Calculated properties

- hafnium silicate (HfSiO4) [I-4m2]: DFT-PBEsol average ε_∞ 3.891, directionally averaged long-wavelength refractive index 1.973, birefringence Δn (n_e − n_o) 0.040; vs measured: HfSiO4 (phase not stated): electronic permittivity 3.8